{"formula": "TaBrCl", "sg": "No. 156", "xc": "HSE06+D3(BJ)", "remark": "doubtful: the cells may be in different spin or electronic states, so their differences needn't come from the stated change", "min. optical phonon freq. at Γ (imag. as negative) [cm^-1]": 143.6}